Calculated properties

rev-vdW-DF2 predicts that α-SnSe (Pnma) ([010] axis strained uniaxially by +2.25%) (remark: doubtful) has a directional harmonic mean hole mass ⟨1/mh*⟩⁻¹ of 0.260 m_e. As measured, unstrained SnSe (orthorhombic, Pnma) has a hole mass of 0.15 m_e (density-of-states).
mBJ gives TiZr2HfO8 (C222) ((001) plane strained biaxially by -1%) (remark: doubtful) a directional harmonic mean hole mass ⟨1/mh*⟩⁻¹ of 3.485 m_e.
DFT-PBEsol gives MoCrMg2O8 (Amm2) a directional harmonic mean hole mass ⟨1/mh*⟩⁻¹ of 2.471 m_e.
DFT (LDA) predicts that antifluorite K2Se (Fm-3m) (+3% biaxial strain in the (001) plane, other dimensions held) (remark: doubtful) has a directional harmonic mean hole mass ⟨1/mh*⟩⁻¹ of 2.802 m_e.